DFT results

crystal & space group & system & theory & remark & result \\
\hline
Co$_5$Fe$_3$ & R$\bar{3}$m & neutral B at an interstitial site, supercell size: 32 atoms, chemical potential limit: Fe-rich & PET-OMat-S (machine-learned potential) & - & E$_f$ 1.07 eV \\
Ga$_3$Cu$_4$PtY$_2$ & P$\bar{4}$m2 & neutral Pt on the Ga site (5-fold site), vs. pure elements, 30 atoms/cell & GGA-PBEsol & - & E$_f$ -0.04 eV \\
Ba2AuP & R-3m & (11-20) surface, 4.6 Å film & HSEsol+SOC & - & computed minimum direct band gap 1.592 eV \\
RuAsSe(001) surface & P2$_1$ & film thickness 8.5 Å & HSE & - & computed E$_{gap}$ 0.00 eV \\
zinc-blende GaP & - & Na substituting for Ga, 6.25% Na substitution & HSE & doubtful & net spin magnetisation per cell 0.250 μ_B; largest atomic spin magnetic moment 0.020 μ_B \\
RhCs$_2$F$_4$Cl$_2$ & I4/mmm & - & WC & - & magnetic moment 0.11 Bohr magnetons per atom \\
Ru$_6$WTa & P4/mmm & neutral B at an interstitial site, 32-atom simulation cell & HSE & - & mean density of states in a window of roughly ±0.4 eV centred on E$_F$ 0.703 states/eV per atom \\
Zr2NiZn3 & - & (10-10) film, about 9 Å thick (on the ordered crystal's own axes), with Ag for the outermost Zn & GGA-PBEsol & - & mean nearest-neighbour distance 2.641 angstrom; vertical distance between the top and bottom atoms 7.740 angstrom; distance from a substituted site to the nearest host atom in the film 2.682 angstrom \\
NiAg$_4$Fe$_5$ & Pmmm & - & HISS & - & mean density of states in a window of roughly ±0.4 eV centred on E$_F$ 0.311 states/eV per atom; degree of spin polarisation around E$_F$ -35.17 %; largest atomic spin magnetic moment 3.368 μ_B \\
CoMnSe$_2$ & P$\bar{4}$m2 & free-standing 2D crystal, 3 layers thick & MVS & - & magnetic moment 1.60 Bohr magnetons per atom \\
CuYMgP$_2$(11$\bar{2}$0) surface & P3m1 & film thickness 16.0 Å & rMS-RPBEl & - & EA 2.98 eV \\
ZnCd$_4$Te$_5$ & Cm & - & PET-MAD-S 1.6 (machine-learned potential) & - & cell volume per atom 33.7 Å³ per atom \\
Sc5Sb4Se & Immm & neutral Se-on-Sb antisite (site 2 of 2), 30-atom cell & r²SCAN+SOC & - & mean density of states in a window of roughly ±0.4 eV centred on E$_F$ 0.349 states/eV per atom \\
TaTi$_4$Hf$_3$N$_8$ & R$\bar{3}$m & neutral Ti monovacancy (site 1 of 2), 32-atom simulation cell & HSE & - & mean density of states in a window of roughly ±0.4 eV centred on E$_F$ 0.248 states/eV per atom \\
Cu$_2$CaS$_2$(11$\bar{2}$0) surface & P$\bar{3}$m1 & film thickness 15.4 Å & EV93 & - & computed E$_{gap}$ 1.31 eV \\
InZnPt(110) surface & F$\bar{4}$3m & film thickness 4.3 Å & GGA-PBEsol & - & surface energy 0.99 J m⁻² \\
ZrHg & P4/mmm & Hf substituting for Zr, 1 in 16 & r²SCAN & - & ΔE$_{sub}$ 0.31 eV \\
Pt$_2$IrLa$_3$ & C2/m & - & GGA-PBEsol & - & min. optical phonon freq. at Γ (imag. as negative) 46.65 1/cm \\
MgC2 & P42/mnm & Ru substituting for Mg, 1 in 16 & SCAN+rVV10 & doubtful: it includes the strain energy of another functional's geometry & ΔE$_{sub}$ 2.29 eV \\
C$_4$N$_2$H$_{12}$Br & P2$_1$/c & - & revM11 & - & computed E$_{gap}$ 10.48 eV \\
TiO$_2$ & - & thin film exposing the (001) face, ≈7 Å thick, Ti → Hf substitution at the outermost Ti sites & GGA-PBEsol & - & EA 2.63 eV \\
Zn$_4$CuSc$_5$ & P4/mmm & - & GGA-PBEsol & - & mean density of states in a window of roughly ±0.2 eV centred on E$_F$ 0.898 states/eV per atom; G$_{Hill}$ 46.45 GPa; Young's modulus E in the Hill approximation 118.2 GPa; C11 122.1 GPa; C12 68.90 GPa; C13 69.07 GPa \\
VTi$_3$C$_2$P$_2$ & P3m1 & W substituting for vanadium, 1/4 substitution & GGA-PBEsol & - & ΔE$_{sub}$ 0.48 eV \\
RuB2 & Pmmn & (100) surface, 10.0 Å film & GGA-PBEsol & - & workfunction 5.08 eV \\
SnGaPb$_7$ & P312 & - & PET-MAD-S 1.6 (machine-learned potential) & - & transverse acoustic velocity v$_T$ in polycrystalline form 0.720 km/s; Debye temperature from elastic constants 78.64 K \\
TiPo & P63/mmc & (10-10) surface, 9.7 Å film & DFT-LDA & - & mean density of states in a window of roughly ±0.2 eV centred on E$_F$ 1.358 states/eV per atom \\
Cs$_3$BP$_2$(110) surface & C2/c & film thickness 19.8 Å & r²SCAN & - & mean nearest-neighbour distance 2.606 angstrom; film thickness t from the outermost nuclear positions 18.27 angstrom; minimum nearest-neighbour distance 1.765 angstrom \\
La$_3$As$_2$S(010) surface & Immm & film thickness 9.0 Å & r²SCAN & - & mean nearest-neighbour distance 2.983 angstrom; film thickness t from the outermost nuclear positions 6.200 angstrom; minimum nearest-neighbour distance 2.933 angstrom \\
Ga$_4$Cu$_2$P$_2$SeS$_3$ & C2 & - & DD-RSH-CAM & - & computed E$_{gap}$ 1.81 eV \\
Ir$_3$ZrB$_4$ & P6$_3$/m & C substituting for B (6-fold site), 1/16 substitution & GGA-PBEsol & - & ΔE$_{sub}$ 2.49 eV \\
Cu$_3$Ag$_4$(100) surface & C2/m & film thickness 9.4 Å & EAM (force field) & - & surface energy 1.05 J m⁻² \\
Cu3SbS4 & Pmn21 & Cr substituting for Cu (site 1 of 2), 1 in 12 & DFT-LDA & - & mean density of states in a window of roughly ±0.4 eV centred on E$_F$ 0.408 states/eV per atom \\